We ran DFT-HSE06 on Sr$_{4}$PSbI$_{2}$ (P2/m, No. 10) and found that its mean bond length at the I site for 6-fold coordination is 3.597 angstrom.